Computed values

Task: estimate the DFT (r2SCAN) result for the (010) surface plane of Rh2O3(II)-type indium oxide (11.1 Å film).
Answer: ionization potential 6.59 eV
In the lab, In2O3 (Ia-3) shows an ionisation energy of 8.15 eV.

Q: What does r²SCAN+D3(BJ)-ATM give for a neutral vacant Al site in ScGa2AlN4 in Amm2, #38 (32-atom cell, from the pure elements)?
A: The formation enthalpy is 9.12 eV.